Calculated properties

bixbyite In2O3 [Ia-3], Au on In's site, on the In site with 6 O neighbours at a mean 2.18 Å, net spin 0 μB at charge +2 and 1 μB at charge +1; DD-r2SCAN + one-dimensional multiphonon theory with HSE06 coupling (remark: one charge is never the lowest (negative U); the carrier changes its orbital on the way; the host also self-traps holes; other routes probably dominate; the repulsion is overstated; such values missed their lab check badly, and real capture can be far faster); direct MPE hole capture cross section at 300 K (initial charge +1) 5.8e-22 cm²
fluorinated ZnO(10-10) (wurtzite) with F at 11.9 per nm², O atom (bonded to H and C; donating an H bond to O) of intact adsorbed hexafluoroacetylacetone (enol), adsorbed at a surface density of 0.75 × 10¹⁴ per cm²; r2SCAN on r2SCAN+rVV10 geometries (remark: the surface is metastable, as it has a lower form; at best metastable, as a reacted form is lower; a bond of the surface opens; less sure, as electrons probably drifted into a level that the hole pulls down); Bader atomic charge q(O) in the core-hole final state, hole charge counted -0.73 e; Bader electrons gained by the adsorbate upon core-hole creation (overestimates the charge transfer) 0.17
TiSi2 (titanium disilicide) [Cmcm], Sc diffusion by exchange with a vacancy, substituting for Ti, with an Ti vacancy partner, cell setting a < c < b; optB86b-vdW on r2SCAN geometries (remark: not checked against measurements; an upper bound; activation energies built on it missed their lab check); Em along [001] 4.96 eV; in-plane (010) migration barrier, upper bound 5.43 eV; upper bound on the migration barrier for three-dimensional diffusion 6.45 eV; highest saddle-point energy for solute jumps, relative to the most stable solute–vacancy pair 4.43 eV
a-InGaO (In:Ga = 1:2), Ga atom (bonded to 4 O at 1.80 to 2.00 Å), sample 8, generated by quenching, no defect introduced; HSE06 on r2SCAN geometries (remark: such values missed their lab check; a learned potential made the glass); ⁷¹Ga NMR quadrupolar coupling parameter C_Q 23.1 MHz
hydroxylated β-Ga2O3(010) with 5.8 terminal and 5.8 bridging OH/nm², reaction O-GaEt2* + N2O → O-GaEt(OEt)* + N2 (oxidant's insertion; following O-H* + GaEt3 → O-GaEt2* + C2H6; the grafted Ga is bonded to one O and one OH of the surface), 1.37 nm² surface cell; transition-state theory on HSE06-D3(BJ)//r2SCAN+rVV10 (remark: not checked against measurements); lg(k/s⁻¹), adsorbed state → TS, at 300 °C -7.2; lg(k/s⁻¹), adsorbed state → TS, at 400 °C -4.2
α-cristobalite SiO2(101) with 4.9 single silanols per nm², band of the Mo-O stretch of O bonded to Mo (one mode per cell) at the reacting site after the step O-MoOCl3* + H2S → O-MoOCl2(SH)* + HCl (earlier: MoOCl4 binds at O-H and loses Cl as HCl), 1.6 nm² cell; DFT-PBEsol (remark: not checked against measurements; the product may have lower forms); IR band intensity per simulation cell (electric field along the surface normal) 3.9 km/mol
clean Ge(100)-p(2×2) with buckled dimers, surface Ge atom (bonded to 3 Ge, and to Zr of the adsorbate; 0.4 Å below the adsorbate-free surface's top heavy atom) beside the adsorbed product of the step ZrCp(NMe2)3 → Zr(C5H5)(NMe2)2* + NMe2*, adsorbed at a surface density of 0.78 × 10¹⁴ per cm²; r2SCAN+rVV10 (remark: the product may have lower forms); shortest Ge–Ge bond length 2.46 Å; length of the longest germanium–germanium bond 2.50 Å; substrate–adsorbate bond distance d(Ge–Zr) 2.71 Å
HfZrO4 (HZO) [Pc], Mg substituting for Hf adjacent to Sr substituting for Hf, polar orthorhombic phase, Hf and Zr in alternate (001) planes, charge -1, spin 1/2, about C1 symmetry, nucleus: Hf with 7 O at 2.05 to 2.27 Å, 4.56 Å from the atom with the most spin; r2SCAN on HSE06 geometries (remark: this charge is never the stable one); local spin population from Voronoi analysis 0.000 electrons
Si0.5Ge0.5(100) (2×1), H-capped on every dimer atom, with 6.5 nm⁻² of extra O added, recoil ejection of O from the surface, 0 K, 1.22 nm² cell, one trajectory: O kicked outward along the normal with 11.4 eV, 1 O-Ge and 1 O-Si bonds to the surface, 1.23 Å below the topmost atom; r2SCAN molecular dynamics; oxygen height increase Δh at 4.67 fs 0.54 Å; oxygen height increase Δh at 9.81 fs 1.07 Å; oxygen height increase Δh at 14.9 fs 1.51 Å; oxygen height increase Δh at 22.41 fs 2.03 Å; oxygen height increase Δh at 31.24 fs 2.51 Å; oxygen height increase Δh at 44.22 fs 3.01 Å
bare Mo(110), loss peak (mostly the symmetric stretch of H bonded to Mo and Si) in the infrared difference spectrum (after less before, reacting groups only, field normal to the surface, 20 cm-1 line width) of the step SiH2* → SiH* + H* (earlier: SiH4 dissociates at its bond to H, then the fragment gives H to the face), 1.1 nm² cell; r2SCAN+rVV10 (remark: not checked against measurements; the product may have lower forms); per-cell reduction in infrared intensity IIR, from peak height as a single-line equivalent 8.9 km/mol
a-InGaZnO (In:Ga:Zn = 4:1:1), O atom (bonded to 4 In; 3.49 Å from the defect) at interstitial H (charge -1; as a hydroxyl; nearest metals Zn at 2.5 Å, In at 2.5 Å, In at 2.7 Å, In at 2.8 Å and In at 3.0 Å); HSE06 on r2SCAN geometries (remark: such values missed their lab check; a learned potential made the glass; metals trap two of the electrons, and in HSE06 such forms are almost never as stable as charge +1; includes a lasting rearrangement of the glass); ¹⁷O quadrupolar coupling constant C_Q 3.07 MHz
titanium aluminum nitride TiAlN2 [I4_1/amd], Cd substituting for Al, alloy with ordered site occupancies; optB86b-vdW on r2SCAN geometries (remark: not checked against measurements); heat of solution of cadmium (references: bulk Cd and bulk Al) 4.79 eV
hydroxylated α-Al2O3(0001), with 15.3 bridging OH per nm², Mg atom (bonded to 2 C, and to 3 O of the surface) of intact adsorbed Mg(EtCp)2, coverage 0.73 per nm²; r2SCAN+rVV10 (remark: partly dissociated, with a bond stretched by over 18%); shortest Mg–C bond length 2.37 Å; longest Mg-C bond distance 2.39 Å; shortest Mg(adsorbate)–O(surface) bond length 2.04 Å; distance from Mg to the farthest surface O atom bonded to it 2.10 Å; height above the topmost non-hydrogen atom of the adsorbate-free surface 1.3 Å
rutile tin dioxide, Mo substituting for Sn, charge +1, spin 1/2, about D2h symmetry, nucleus: Sn with 6 O at 2.05 to 2.10 Å, 3.21 Å from the atom with the most spin, mean of 2 alike; r2SCAN on HSE06 geometries (remark: the isotropic part lacks core polarization); Fermi contact term of the ¹¹⁹Sn hyperfine interaction -1235 MHz; axial component b of the tin-119 hyperfine tensor (A∥ = A_iso + 2b) -14.4 MHz
wurtzite AlN [P63mc], O on N's site, net spin 1 μB at charge 0 and 0 μB at charge -1; r2SCAN + one-dimensional multiphonon theory with HSE06 coupling (remark: one charge is never the lowest (negative U); one vibration describes it poorly; such values missed their lab check badly, and real capture can be far faster); direct NMP electron capture cross section, 300 K, charge state 0 3.4e-18 cm²
HfO2, tetragonal, S.G. P42/nmc, cation sites 3.12% Mg and 6.25% Nb, unstressed, disorder represented by a single Hf29Nb2MgO64 quasirandom cell; r2SCAN+rVV10 (remark: the cell is held, and may deform if free); average Born effective charge of Nb 6.07 e; average Born effective charge of Hf 5.28 e; average Born effective charge of Mg 2.29 e; average Born effective charge of O -2.62 e